DFT results

1. GaAlN2 (P3m1), P3m1 order with 38% unlike pairs: PET-MAD-S 1.6 (machine-learned potential) energy relative to the P3m1 order with 25% unlike pairs -0.400 meV/atom
2. Zn2STe (#156), ordered P3m1 structure with 12% unlike-atom pairs: r2SCANh (remark: doubtful: it includes the strain energy of another functional's geometry) energy relative to the P3m1 order with 25% unlike pairs -1.045 meV/atom
3. In2PAs (P3m1), P3m1 order with 12% unlike pairs: PET-OMat-S (machine-learned potential) energy relative to the P3m1 order with 25% unlike pairs -0.326 meV/atom
4. Zn2SeS (#186), ordered P3m1 structure with 50% unlike-atom pairs: Stillinger-Weber (force field) energy relative to the P3m1 order with 25% unlike pairs 2.226 meV/atom